First-principles data

[r2SCAN] Ba₃Al₁₂S₂₀ [Pm, No. 6]: bulk modulus = 36 GPa